DFT results

Calculations on a surface Si atom (bonded to 3 Si, and to O of the adsorbate; 2.0 Å below the adsorbate-free surface's top heavy atom) beside reacted MoO2Cl2 (turned into Cl3MoO2 (with Cl from the slab, on Si)) on Si(100)-(2×1), with one Cl on each dimer atom (coverage 0.85 per nm²) with r2SCAN+rVV10 (remark: other products may be lower) yield a smallest bonded Si–Si distance of 2.36 angstrom, a maximum Si–Si bond length of 2.40 angstrom and a Si–O bond length to the adsorbate of 1.65 angstrom.
Calculations on a surface Si atom (bonded to 2 Si and 4 Ti, and to Ta of the adsorbate; 0.1 Å below the adsorbate-free surface's top heavy atom) beside reacted Ta(NMe2)5 (split into C8H24N4Ta (on Si and Ti) and C2H6N (on Ti)) on clean (001) face of TiSi₂ in the C54 structure (0.64 nm⁻² coverage) with r2SCAN+rVV10 (remark: the thin slab distorts; the surface is metastable, as it has a lower form; other products may be lower) yield a smallest bonded Si–Si distance of 2.43 angstrom, a maximum Si–Si bond length of 2.60 angstrom, a smallest bonded Si–Ti distance of 2.55 angstrom, a Si-Ti bond length (max) of 2.77 angstrom and a Si–Ta bond length to the adsorbate of 2.62 angstrom.